Computed values

| crystal | space group | case | functional | remark | result |
|---|---|---|---|---|---|
| LaNi2Mg | R-3m | - | vdW-DF-C09 | - | volume 18.5 Å³ per atom |
| barium copper oxide (Ba₂CuO₃) | Immm, No. 71 | -0.5% [001] uniaxial strain | r2SCAN | - | longest distance from Cu to its first shell of neighbours 2.061 Å; mean transverse strain 0.147 % |
| ilmenite-type ZnGeO₃ | - | ε_biax = +1.5% in the (112̄0) plane | r2SCAN | - | volume 10.1 Å³ per atom |
| scandium lithium copper oxide (Sc₂LiCuO₄) | R3̄m, No. 166 | m/n superlattice, m = 1, n = 1 | r2SCAN | - | energy of formation -2.87 eV per atom |
| Al5P2AsSb2 | R3m | - | PBEsol | doubtful: the gap is so narrow that the bands may be inverted | mean electron mass 0.34 electron masses |
| zirconium platinum sulfide (ZrPtS₄) | Cm, No. 8 | - | r2SCAN-L | - | density of states within about 0.2 eV of the Fermi level 0.316 states/eV per atom |
| CH4 | I-43m | at 2 GPa | HSE06+D3 | without LO-TO splitting | top optical phonon 3194 cm⁻¹ |
| AuBe5-type HfNi₅ | - | - | SevenNet-0 (machine-learned potential) | without LO-TO splitting | top optical phonon 411 cm⁻¹ |